{"compound": "YCuS2", "space_group": "Pnma", "system": "(100) face, 6.6 Å thick film", "method": "HSE", "mean distance to the nearest neighbour [Å]": 2.378, "distance between the film's outermost nuclei [Å]": 5.550, "shortest distance between two atoms [Å]": 2.294}
{"compound": "SrNi4Ga2", "space_group": "I4/mcm", "system": "(101) face, 10.5 Å thick film", "method": "r²SCAN", "mean distance to the nearest neighbour [Å]": 2.448, "distance between the film's outermost nuclei [Å]": 9.668, "shortest distance between two atoms [Å]": 2.276}
{"compound": "LaIr2SnSb", "space_group": "P4/nmm", "system": "(100) face, 6.6 Å thick film", "method": "r²SCAN", "mean distance to the nearest neighbour [Å]": 2.691, "distance between the film's outermost nuclei [Å]": 4.968, "shortest distance between two atoms [Å]": 2.532}
{"compound": "Hf6MnZn5", "space_group": "Immm", "system": "(001) surface, 13.7 Å film", "method": "r²SCAN", "mean distance to the nearest neighbour [Å]": 2.751, "distance between the film's outermost nuclei [Å]": 12.14, "shortest distance between two atoms [Å]": 2.637}
{"compound": "Sr2Cu3Al6", "space_group": "P-62m", "system": "(10-10) face, 20.1 Å thick film", "method": "r²SCAN", "mean distance to the nearest neighbour [Å]": 2.599, "distance between the film's outermost nuclei [Å]": 18.03, "shortest distance between two atoms [Å]": 2.334}
{"compound": "RbNaTlBi", "system": "film, in (11-20) orientation,, thickness t ≈ 11 Å (ordered-cell indices), In substitution at the outermost Na sites", "method": "GGA-PBEsol", "mean distance to the nearest neighbour [Å]": 3.230, "height between the outermost atoms [Å]": 8.627, "distance from a replaced site to the nearest atom of the rest of the film [Å]": 2.896}
{"compound": "Hf4ZnAlN2", "space_group": "P-6m2", "system": "(11-20) face, 6.4 Å thick film", "method": "r²SCAN", "mean distance to the nearest neighbour [Å]": 2.231, "distance between the film's outermost nuclei [Å]": 4.845, "shortest distance between two atoms [Å]": 2.051}
{"compound": "Sc3RhAl3Sn2", "space_group": "P-62m", "system": "(10-10) surface, 6.0 Å film", "method": "r²SCAN", "mean distance to the nearest neighbour [Å]": 2.694, "distance between the film's outermost nuclei [Å]": 4.484, "shortest distance between two atoms [Å]": 2.605}
{"compound": "Cd3Zn2S3Se2", "space_group": "Imm2", "system": "(100) face, 4.0 Å thick film", "method": "HSE", "mean distance to the nearest neighbour [Å]": 2.381, "distance between the film's outermost nuclei [Å]": 3.200, "shortest distance between two atoms [Å]": 2.249}
{"compound": "VW2Si6", "space_group": "Immm", "system": "(010) face, 15.6 Å thick film", "method": "GGA-PBEsol", "mean distance to the nearest neighbour [Å]": 2.541, "distance between the film's outermost nuclei [Å]": 14.20, "shortest distance between two atoms [Å]": 2.464}
{"compound": "MnFeGe", "space_group": "Pnma", "system": "(100) face, 12.8 Å thick film", "method": "GGA-PBEsol", "mean distance to the nearest neighbour [Å]": 2.380, "distance between the film's outermost nuclei [Å]": 11.55, "shortest distance between two atoms [Å]": 2.277}
{"compound": "Pt7Ni2", "space_group": "P-31m", "system": "(11-20) face, 4.7 Å thick film", "method": "r²SCAN", "mean distance to the nearest neighbour [Å]": 2.511, "distance between the film's outermost nuclei [Å]": 3.435, "shortest distance between two atoms [Å]": 2.455}
{"compound": "GaAlBAs3", "space_group": "Imm2", "system": "(100) face, 3.8 Å thick film", "method": "r²SCAN", "mean distance to the nearest neighbour [Å]": 2.204, "distance between the film's outermost nuclei [Å]": 4.991, "shortest distance between two atoms [Å]": 1.987}
{"compound": "MnFeB2", "space_group": "Amm2", "system": "(010) surface, 4.3 Å film", "method": "r²SCAN", "mean distance to the nearest neighbour [Å]": 1.941, "distance between the film's outermost nuclei [Å]": 2.950, "shortest distance between two atoms [Å]": 1.719}
{"compound": "PbSnSe2", "space_group": "Cmmm", "system": "(100) surface, 10.6 Å film", "method": "r²SCAN", "mean distance to the nearest neighbour [Å]": 2.906, "distance between the film's outermost nuclei [Å]": 8.704, "shortest distance between two atoms [Å]": 2.803}
{"compound": "IrCoAl2", "space_group": "P4/mmm", "system": "(110) face, 6.2 Å thick film", "method": "r²SCAN", "mean distance to the nearest neighbour [Å]": 2.492, "distance between the film's outermost nuclei [Å]": 4.448, "shortest distance between two atoms [Å]": 2.435}